Computed values

According to DFT (r2SCAN), a freestanding 1.28-nm-thick (0001)-oriented thin film of hexagonal WC (tungsten monocarbide) (space group P-6m2) (9 atomic layers thick, W-terminated top and bottom, top side covered with 6.8 ordered Cl adatoms per nm²) (remark: not checked against measurements; the adsorbed atoms are so close that they probably repel and overlap) has a [E(slab + n Cl) − E(slab) − (n/2) E(Cl2)]/n without ZPE of -2.65 eV.